germanium(II) selenide (GeSe), two-dimensional structure by PW91 → EA 3.5 eV
indium gallium oxide InGa3O6 (No. 8), under biaxial strain of +4.5% in the (001) plane by DFT-PBE (remark: doubtful) → direction-averaged hole mass mh (harmonic mean) 1.589 m0